Calculated properties

r²SCAN+SOC gives Cs3RbSb2F10 (Amm2, orthorhombic) (remark: doubtful: it includes the strain energy of another functional's geometry) a mixing enthalpy with respect to Cmcm Rb2SbF5 and Cmcm Cs2SbF5 of 2.080 meV atom⁻¹.
LDA gives CsRb3Sb2F10 (Amm2) a mixing enthalpy with respect to Cmcm Rb2SbF5 and Cmcm Cs2SbF5 of 9.035 meV atom⁻¹.